Compound; Space group; Method; Remark; Energy relative to the composition-weighted average of Sr3Al2P4 and Sr3Al2As4 in their C2/c forms [meV atom⁻¹]
Sr6Al4As5P3; P1; DFT-HSE06; doubtful: it includes the strain energy of another functional's geometry; -1.178